Q: What does DFT-PBEsol give for a sheet of Janus PtSSe (P3m1) (3 layers) (remark: doubtful)?
A: The density of states within about 0.2 eV of the Fermi level is 0.158 states/eV per atom.

Task: estimate the DFT-r2SCAN result for AlB2-type Ga2Ca.
Answer: density of states within about 0.2 eV of the Fermi level 0.426 states/eV per atom and mean Fermi velocity 6.180 10⁵ m/s

Task: estimate the DFT-PBEsol result for a (110) film of AlCu (about 14 Å thick, with In for the outermost Al) (remark: doubtful).
Answer: density of states within about 0.2 eV of the Fermi level 0.290 states/eV per atom

Q: What does DFT-PBEsol give for a (001) film of AuNiSn (about 12 Å thick, with Pb for the outermost Sn) (remark: doubtful)?
A: The density of states within about 0.2 eV of the Fermi level is 0.649 states/eV per atom.

Q: What does DFT-PBEsol give for a (11-20) slab of AlInCO (P3m1) (8.5 Å film)?
A: The density of states within about 0.2 eV of the Fermi level is 0.154 states/eV per atom.

Q: What does DFT-PBEsol give for a (111) slab of fluorite-type Al2Au (6.9 Å film)?
A: The density of states within about 0.2 eV of the Fermi level is 0.588 states/eV per atom.

Q: What does DFT (LDA) give for a (101) slab of β-ZnPd (P4/mmm) (8.9 Å film) (remark: doubtful)?
A: The density of states within about 0.2 eV of the Fermi level is 0.305 states/eV per atom.

Task: estimate the DFT-r2SCAN result for the Na-In compound NaIn2 (P6/mmm).
Answer: density of states within about 0.2 eV of the Fermi level 0.417 states/eV per atom and mean Fermi velocity 9.176 10⁵ m/s

Task: estimate the PBE+D3(BJ) result for a two-dimensional crystal of tungsten molybdenum telluride (WMoTe4) (Pmn2_1) (3 layers).
Answer: density of states within about 0.2 eV of the Fermi level 0.246 states/eV per atom

Q: What does DFT-PBEsol give for a (10-10) slab of Nb2HfCN2 (P-3m1) (10.9 Å film)?
A: The density of states within about 0.2 eV of the Fermi level is 0.358 states/eV per atom.

Q: What does DFT-PBEsol give for L21 SnCo2V?
A: The density of states within about 0.2 eV of the Fermi level is 1.158 states/eV per atom, the mean Fermi velocity is 1.510 10⁵ m/s, the spin polarisation near the Fermi level is 50.39 % and the largest spin moment on one atom is 1.040 μB.

Q: What does r2SCAN+D3(BJ) give for a (100) slab of Ge3Si2C (Imm2) (7.2 Å film)?
A: The density of states within about 0.2 eV of the Fermi level is 0.168 states/eV per atom.